First-principles data

compound	space group	functional	calculated 1L band gap [eV]	calculated single-layer minimum direct Eg (same spin channel) [eV]	calculated monolayer band gap with spin-orbit coupling [eV]
FeHfCl6	C2/c	r²SCAN+U+rVV10	3.06	3.07	3.05